Calculated properties

K2OsO2Br2Cl2 [Fmmm] | r2SCAN+D3(BJ)-ATM (remark: doubtful: the cell and its end members may not have kept one structure) | ΔE_mix vs. I4/mmm K2OsO2Cl4 and I4/mmm K2OsO2Br4 1.405 meV/atom
K2OsO2BrCl3 [Fmm2] | MS0 (remark: doubtful: the cell and its end members may not have kept one structure) | ΔE_mix vs. I4/mmm K2OsO2Cl4 and I4/mmm K2OsO2Br4 2.917 meV/atom